{"formula": "ScNiAs", "sg": "F-43m", "xc": "r2SCAN with the gap of HSE06, with independent particles", "extinction coefficient k of the film at 365 nm": 2.18, "n_film(365 nm)": 3.52}
{"formula": "rutile-type H₂Mg", "xc": "an optimally tuned hybrid (PBE-based)", "theoretical lowest direct band gap minus fundamental band gap from the optimally tuned hybrid [eV]": 1.01, "optimally tuned α_SR [%]": 45.3, "Wannier spread Ω of the orbital used for tuning [Å²]": 1.21}
{"formula": "CrMo₈O₂₇", "sg": "Ama2, no. 40", "xc": "r2SCAN+U", "theoretical band gap [eV]": 1.67}
{"formula": "C₄SrW₄ (110)", "sg": "I4/m, no. 87", "xc": "r²SCAN", "surface energy per unit area [J m⁻²]": 1.78}
{"formula": "AuNi₄Tb", "sg": "F4̄3m, no. 216", "xc": "r²SCAN", "ω_p,mid/ω_p,max (principal values)": 1, "flat-surface absorptance averaged over the solar spectrum [%]": 37, "luminous transmittance in daylight (10 nm film) [%]": 21, "Q_LSP (−ε′/ε″) at 633 nm": 0.37, "optical reflectance for 633 nm light [%]": 65, "difference in reflectivity between polarization directions at a wavelength of 633 nm [points]": 0}
{"formula": "CRh₂Ta₄", "sg": "Fd3̄m, no. 227", "xc": "r2SCAN, at 300 K with vibrations", "equilibrium volume at 300 K (r2SCAN + phonons) [Å³/atom]": 15.11}
{"formula": "O₅V₂", "sg": "C2/m, no. 12", "xc": "r2SCAN+rVV10", "density ρ [g/cm3]": 3.46, "decomposition energy ΔE_d (compound minus competing phases) [meV/atom]": 49, "cohesive energy E_c [eV/atom]": 5.90, "experiment": "O5V2 (orthorhombic, Pmmn): cohesive energy = 3802 kJ/mol (atomization energy at 0 K); O5V2 (rhombic, Pmmn): density = 3.357 g/cm³ (291 K)"}
{"formula": "CaMn₄O₅ (1̄11)", "sg": "P1̄, no. 2", "xc": "r2SCAN+U", "surface energy per unit area [J m⁻²]": 0.75}
{"formula": "Y3Te2I", "sg": "P-3m1", "xc": "a learned potential, on a structure that the potential relaxed and DFT didn't", "equilibrium volume V_0 from ML force field relaxation only (no DFT relaxation) [Å³/atom]": 28.31, "MLIP formation energy (MLIP-relaxed structure, no DFT relaxation) [eV/atom]": -1.209, "MLIP energy above competing phases (MLIP-relaxed structure, no DFT relaxation) [meV/atom]": 203}
{"formula": "ordered KTe₀.₅Se₀.₅", "sg": "P31m, no. 157", "xc": "r²SCAN", "theoretical Kane parameter E_p for the transition across the lowest direct bandgap [eV]": 0.02}
{"formula": "BaMgO₂", "sg": "P3₁21, no. 152", "xc": "HSE06", "theoretical lowest direct bandgap [eV]": 4.82}
{"formula": "O₂Si₃Y", "sg": "P3̄m1, no. 164", "xc": "r²SCAN", "volume per atom [Å³/atom]": 16.4}
{"formula": "Br₂Cl₂MgNaRb", "sg": "P2₁/c, no. 14", "xc": "r²SCAN", "density ρ [g/cm3]": 3.13, "decomposition energy ΔE_d (compound minus competing phases) [meV/atom]": 33, "cohesive energy E_c [eV/atom]": 3.25}
{"formula": "Mg₂O₄Pd", "sg": "Cmmm, no. 65", "xc": "r²SCAN", "magnetization M [μ_B/atom]": 0.00}
{"formula": "Al₉DyNi₃ (0001)", "sg": "R32, no. 155", "case": "NM calculation", "xc": "r²SCAN", "E_vac − E_F [eV]": 4.02}
{"formula": "BiLiRb₂", "sg": "P6₃/mmc, no. 194", "case": "temperature: 300", "xc": "Boltzmann equation in PET-MAD, on a structure that the potential relaxed and DFT didn't", "relative coherence contribution to the lattice thermal conductivity at 300 K (BTE, machine-learned potential) [%]": 6.47, "4-phonon scattering normalised by total scattering for heat-transporting modes at 300 K (phonon Boltzmann equation, MLFF) [%]": 22.5, "MLIP-BTE mean free path Λ_50 at 50% thermal conductivity accumulation at 300 K [nm]": 8.7, "κ_lat (a axis, 300 K, MLIP-BTE) [W/mK]": 0.81, "lattice thermal conductivity along the b axis at 300 K from the Boltzmann transport equation with a machine-learning potential [W/mK]": 0.81, "phonon thermal conductivity along the c axis at 300 K from the BTE with an ML potential [W/mK]": 1.06}